Crystal  Case  Theory  Remark  Result
Co native oxide surface model: wurtzite CoO(0001), 5.7 OH/nm², all bridging  reaction O-H* + HfCp(OMe)3 → O-Hf(OMe)3* + CpH (HfCp(OMe)3 = (cyclopentadienyl)trimethoxohafnium), 1.40 nm² of surface per supercell  optB88-vdW//r2SCAN+rVV10  r2SCAN+rVV10 missed its lab check on barriers; includes a rearrangement of the surface; other bonds change too; this method nearly closes the oxide's gap  activation energy Ea referenced to the adsorbed state 0.73 eV
adsorbate-free Mo(110)  O atom (bonded to C, and to 2 Mo of the surface; one of 2 alike) of intact adsorbed Mo(CO)6, 0.89 nm⁻² coverage  RPBE ΔSCF on r2SCAN+rVV10 geometries  not checked against measurements; partly dissociated, with a bond stretched by over 18%  core-level shift (CLS) of O 1s, after addition of the surface's pre-adsorption work function, with respect to O bound to C in the free hexacarbonylmolybdenum(0) molecule -3.93 eV
scandium-doped wurtzite GaN (25% of cation sites)  biaxially strained (-3%) (0001) film, single Ga36Sc12N48 SQS, coherent polarization reversal through the layered hexagonal phase  GGA-PBEsol  the same calculation in r2SCAN+rVV10 missed its lab check; real films switch at far lower fields  intrinsic coercive field from max. dE/dP along the path, forward switching 43.3 MV/cm; intrinsic coercive field from the maximum slope of the switching path, backward 45.0 MV/cm
normal spinel MgAl2O4  Cr interstitial defect  HSE  a lower state may be missing; this method missed its lab check  minimum stable charge state -1 e
a-Si3N4 with 4.3 NH2/nm² and 4.3 NH/nm²  reaction SiH2I2 → SiH2I* + I*, 1.16 nm² of surface per supercell  ωB97M-V//r2SCAN+rVV10  r2SCAN+rVV10 missed its lab check on barriers; its edge-sharing tetrahedra may be unusually reactive; one patch of a glass that a learned potential made; the slab has a lower form  apparent barrier (transition state vs. separated reactants) -0.15 eV
Ir(CH2CHCCH2)Cp adsorbed on Ir(211)  -  RPBE//rev-vdW-DF2  the same calculation in rev-vdW-DF2 missed its lab check  formation energy with Ir(s), CH4(g) and H2(g) as reference states 9.63 eV
O2 dissociation (O2* → 2 O*) on Ru(0001) with 2.9 preadsorbed C2H5 per nm²  slab area 1.02 × 10⁻¹⁴ cm² per cell  harmonic transition-state theory on optB88-vdW//rev-vdW-DF2  the same calculation in rev-vdW-DF2 missed its lab check on clean surfaces' barriers; an adsorbed state may be short-lived; it may split as it lands; the layer rearranges into a higher form than its reference, and a lower one may exist; the search may have missed a lower arrangement of the layer; no saddle, as the path falls straight to the products  log10 of the forward rate coefficient in s⁻¹ at 200 °C 13.0; log10 of the forward rate coefficient in s⁻¹ at 300 °C 13.1; log10 of the forward rate coefficient in s⁻¹ at 400 °C 13.1
a-InGaZnO (In:Ga:Zn = 1:3:2)  O atom (bonded to 2 Ga and 1 Zn; 3.28 Å from the defect) at interstitial H (charge +1; as a hydroxyl; nearest metals Ga at 2.4 Å, In at 2.7 Å, In at 2.7 Å, Ga at 3.0 Å and Zn at 3.3 Å)  HSE06 on r2SCAN geometries  such values missed their lab check; a learned potential made the glass  NQCC C_Q for ¹⁷O 5.31 MHz
an extra O atom in amorphous TaC  in one cell, at the highest saddle of the easiest endless path, with nearby atoms Ta 1.96, Ta 1.99, Ta 2.05 Å away, without zero-point energy  PBEsol on rescaled r2SCAN geometries  not checked against measurements; for H in metallic glasses such barriers are mostly above the measured ones; a learned potential made the glass  activation energy Qp for permeation from gaseous triplet O2 on a per-atom basis -0.63 eV; diffusion activation energy ED 2.98 eV
hydrogen-terminated silicon (100)-(2×1) with one hydrogen atom at each end of every dimer  band of the bend of SiH bonded to three Si (2 modes per cell) at the reacting site after the step Si-H* + MoO2Cl2 → Si-MoO2Cl* + HCl, computational cell 1.2 nm² in area  r2SCAN+rVV10  not checked against measurements; this method's intensities are noisy on Si and Ge, and weak ones by twofold or more; the product may have lower forms  absolute IR intensity A per cell (E-field perpendicular to the surface) 0.3 km/mol
pair of neutral Cl and Ru atoms in vacuum  pair potential normalized to the Coulomb repulsion of the bare nuclei, lowest electronic state obtained  scalar-relativistic r2SCAN  not checked against measurements  screening function at r = 0.25 Å 0.187; screening function at r = 0.3 Å 0.148; screening function at r = 0.35 Å 0.120; screening function at r = 0.4 Å 0.0960; screening function at r = 0.45 Å 0.0771; screening function at r = 0.5 Å 0.0629
cyclo[C(CHCH3)CHCHCHCH](ads) on NiSi2(111), Si-terminated  -  r2SCAN+rVV10//rev-vdW-DF2  the same calculation in rev-vdW-DF2 missed its lab check  surface binding energy of the adsorbate, Eb (negative if bound) -2.45 eV; formation energy w.r.t. CH4(g) + H2(g) 6.89 eV